| Formula | System | Method | Remark | Result |
|---|---|---|---|---|
| otherwise unpassivated Si(001)-(2×1) | reaction BCl* → B* + Cl* (decomposition of an adsorbed fragment; the group's Cl moves to a surface Si atom that is two bonds from its site) bridging the two atoms of one dimer (Si and Si), 2.36 nm² slab cell | transition-state theory on r2SCAN+rVV10 | this method missed its lab check on barriers | log10(k/s⁻¹) at 400 °C 3.6; log10(k/s⁻¹) at 600 °C 5.6; log10(k/s⁻¹) at 800 °C 6.8; log10(k/s⁻¹) at 1000 °C 7.7 |
| a-SiO2 surface with OH coverage of 4.1 nm⁻² | etch step (*O)2SiF2 + H2O(g) + H2O(g) → (*O)SiF2(OH) + *OH + H2O(g) (H2O breaking the Si-O back bond, with a second H2O as the proton's relay; once the site has reacted with 1 HF), reacting Si: initial d(Si-F) = 1.57, 1.58 Å, d(Si-O) = 1.60, 1.61 Å, 1.61 Å bond broken, 1.45 nm² supercell | transition-state theory on RPBE//r2SCAN+rVV10 | r2SCAN+rVV10 missed its lab check on barriers; one patch of a glass that a learned potential made; one site of one small amorphous model; the surface is metastable, as it has a lower form | log10 of the rate constant in s⁻¹ for reaction from the adsorbed state at 25 °C -10.6; log10 of the rate constant in s⁻¹ for reaction from the adsorbed state at 250 °C -1.6; log10 of the rate constant in s⁻¹ for reaction from the adsorbed state at 600 °C 3.1 |
| (100)-(2×1) Si0.5Ge0.5 with one H on each dimer atom | etch step (*Si)GeF3 + HF(g) + H2O(g) → *SiH + GeF4(g) + H2O(g) (HF breaking the last Ge-Si back bond, with H2O as the proton's relay; once the site has reacted with 2 HF), initial first coordination shell of one Ge: F at 1.72, 1.74, 1.74 Å and Si at 2.39 Å, in-plane cell area 1.22 nm² | transition-state theory on r2SCAN+rVV10 | this method missed its lab check on barriers; one random arrangement of the alloy | log10 of the rate constant (s⁻¹) from the adsorbed state at 25 °C -19.4; log10 of the rate constant (s⁻¹) from the adsorbed state at 250 °C -6.3; log10 of the rate constant (s⁻¹) from the adsorbed state at 600 °C 0.7 |